Compound; Symmetry; Functional; Result
Al2Ta; Cmmm, orthorhombic; LAK; density of states N(E) averaged over approximately E_F ± 0.2 eV 0.416 states/eV per atom
Hf4RhZr; P4/mmm, tetragonal; PET-OMat-S (machine-learned potential); minimum optical phonon frequency ω_min at the Γ point (imaginary modes negative) 49.69 cm-1